* ordered Sb<sub>2</sub>Se<sub>1.5</sub>Te<sub>1.5</sub> in #12: PBEsol lattice parameter along the a axis 20.04 Å, lattice parameter b 4.140 Å, c-axis length 7.120 Å, mass per unit volume 6.254 g/cm3, ⟨d<sub>NN</sub>⟩ 2.871 Å, β (conventional cell) 95.69 °